TiB (space group Pnma), +2.4% biaxial strain in the (010) plane, other dimensions held by rVV10 => density of states within about 0.2 eV of the Fermi level 0.549 states/eV per atom, energy relative to the unstrained cell 18.80 meV/atom, mean in-plane stress, positive in tension 11.08 GPa